According to a mean-field microkinetic model on rev-vdW-DF2 (worse than guessing on published processes), thermal ALD of Mo on Mo(110) from MoH2Cp2, then chd (doses: 10 Pa for 2 s then 100 Pa for 10 s, with 5 s purges, chd: 1,3-cyclohexadiene) (remark: this model missed its lab check; the model has no sink for the precursor's carbon, so any that stays limits growth; no growth of Mo, with solid C favoured; that may be false, as this functional puts deposition too far uphill) has a net Mo growth per cycle (100 °C) of 0.00 atoms/nm², a net Mo growth per cycle (200 °C) of 0.00 atoms/nm², a net Mo growth per cycle (300 °C) of 0.00 atoms/nm² and a net Mo growth per cycle (400 °C) of 0.00 atoms/nm².